DFT results

- PbMgAsO4Cl in C2/c: SevenNet-l3i5 (machine-learned potential) cell volume per atom 16.4 Å³ per atom